First-principles data

Compound & Space group & Case & Method & Remark & Result \\
\hline
CoPtSi2 & P21 & +0.75% biaxial strain in the (010) plane & DFT-PBE & - & volume per atom 13 Å^3/atom \\
cubic RbPbBr3 & Pm-3m & - & DFT-PBEsol & - & mass density 4.414 g cm⁻³; mean nearest-neighbour (NN) spacing 3.168 angstrom; a 5.851 angstrom; average distance from the Pb site to its 6 nearest neighbors 2.925 angstrom \\
trigonal VMoTe$_2$Se$_2$ & P3m1, #156 & under biaxial strain of +1% in the (0001) plane & rev-vdW-DF2 & - & a 3.469 angstrom; c-axis lattice parameter 13.21 angstrom; mass density 6.756 g cm⁻³; mean nearest-neighbour (NN) spacing 2.593 angstrom; shortest center-to-vertex distance in the Mo coordination polyhedron 2.563 angstrom; maximum first-shell bond length around molybdenum 2.731 angstrom \\
rhombohedral Sr$_2$N & R$\bar{3}$m, #166 & +1% strain applied along the [0001] axis & DFT-PBE & - & electronic density of states near the Fermi level (within about 0.2 eV) 0.320 states/eV per atom; mean Fermi velocity ⟨v$_F$⟩ 4.673 10⁵ m/s; elastic strain energy 0.388 meV atom⁻¹; uniaxial stress (tension positive) 0.411 GPa \\
orthorhombic CrLaSb$_3$ & Pbcm, #57 & - & DFT-PBE & - & heat of formation -0.5 eV per atom \\
orthorhombic Zr$_2$SrBaO$_6$ & Amm2, #38 & under biaxial strain of -1% in the (001) plane & rigid-ion Morse (force field) & doubtful & elastic strain energy 3.187 meV atom⁻¹; ⟨σ$_∥$⟩ (tension positive) -3.563 GPa \\
orthorhombic NiSi & Pmmn, #59 & 8 GPa & DFT-r2SCAN & - & electronic density of states near the Fermi level (within about 0.2 eV) 0.254 states/eV per atom; mean Fermi velocity ⟨v$_F$⟩ 6.062 10⁵ m/s \\
orthorhombic Pt$_4$GeSi & Pmc2$_1$, #26 & with the lattice vectors of Ni$_4$GeSi & DFT-PBEsol & - & mean nearest-neighbour (NN) spacing 2.301 angstrom; average distance from the Pt site to its 13 nearest neighbors 2.560 angstrom \\